Ti4AlN3 MAX phase, cadmium at the titanium position (Cd_{Ti}) (3-fold site), Cd doping level: 3.12%
functional: DFT (r2SCAN)
unit-cell parameter a: 2.984 Å
c: 23.55 Å
mean distance between the dopant and its 3 nearest neighbours: 2.511 Å
relative change in mean atomic volume: 0.865 %

MnPd4(001) surface [#87], 3.9 Å slab
functional: HLE17
remark: not the ground state
vacuum work function: 5.05 eV

CsSnS3 [P-1], (110) surface, 14.4 Å film
functional: DFT (PBEsol)
theoretical energy gap: 1.81 eV
measured: bulk CsSnS3 (triclinic, P-1): band gap 2.44 eV

chalcopyrite magnesium silicon arsenide, rhodium at the magnesium position (Rh_{Mg}), 1 out of 16
functional: RS-DDH
net spin magnetic moment per cell: 1 μB
largest atomic spin magnetic moment: 0.503 μB

In5GaAs6 [#156], neutral arsenic-site vacancy (V_{As}) (site 3 of 6), 36-atom simulation cell, with respect to the elemental phases
functional: r²SCAN+D3(BJ)-ATM
energy of formation: 2.80 eV

Au9CuIn2 [#123], platinum at the gold position (Pt_{Au}) (site 3 of 4), 1 out of 18
functional: DFT (PBEsol)
remark: doubtful
energy of substitution: -0.36 eV

LaScCu2Ni2 [#164]
functional: DFT (r2SCAN)
atomic volume: 17.4 A^3/atom

CoCu3 [#12]
functional: HISS
magnetic moment: 0.49 μB per atom

Ti2NbCo2Al3 [Pmm2], neutral N interstitial, 32-atom cell
functional: r²SCAN+rVV10
remark: doubtful
DOS within ~0.4 eV of EF: 0.616 states/eV per atom
near-EF spin polarization: 19.58 %
net spin magnetic moment per cell: 6.539 μB
largest atomic spin magnetic moment: 1.289 μB

RuPb3O6 [Cmc21], neutral O vacancy (site 1 of 4), 40-atom cell
functional: hybrid DFT (HSE06)
theoretical largest energy gap near the Fermi level: 1.734 eV
theoretical HOMO-LUMO energy gap ΔEHL: 1.734 eV
net spin magnetic moment per cell: 8 μB
largest atomic spin magnetic moment: 1.069 μB

IrCo6Pt [#187], neutral platinum-on-cobalt antisite (Pt_{Co}) (site 1 of 2), 24-atom simulation cell, with respect to the elemental phases
functional: SevenNet-l3i5 (machine-learned potential)
energy of formation: 0.07 eV

Sr4CaZn [#123]
functional: PET-MAD-S 1.6 (machine-learned potential)
bulk elastic modulus: 14 GPa